Zr₂PdAl₃ (space group R3̄m, rhombohedral), Hf_{Zr} defect, 1 out of 8 | PET-OMat-S (machine-learned potential) | substitution energy: 0.22 eV